Calculated properties

With r2SCAN meta-GGA, we obtain for Cu substituting for Si at the coincidence interface of B20 CoSi(001) with Ta-terminated WC-type TaN(0001) (one solute atom per 1.54 nm², matched at 8:21 surface cells, rotated by 0°, TaN strained by -0.5% and -1.5%) (remark: not checked against measurements; an idealized interface, with no sites tried inside the TaN; r2SCAN probably overstates its magnetism; the host has moments that may be an artifact; the interface was relaxed in a higher electronic state) a segregation energy from a substitutional site in bulk CoSi (negative if bound) (most stable site) of -0.85 eV.